{"formula": "ScAl₃N₄ (010) [wurtzite (11-20)] on a germanium monosulfide (100) substrate, lattice match 2", "xc": "r²SCAN+rVV10 with HSE06 band edges", "hole barrier from ScAl₃N₄ into GeS [eV]": -1.97, "electron barrier from GeS into ScAl₃N₄ [eV]": 1.38}
{"formula": "barium metaplumbate (001) on an indium phosphide (110) substrate", "xc": "r²SCAN+rVV10 with HSE06 band edges", "hole barrier from BaPbO₃ into InP [eV]": -0.676, "electron barrier from InP into BaPbO₃ [eV]": -1.54}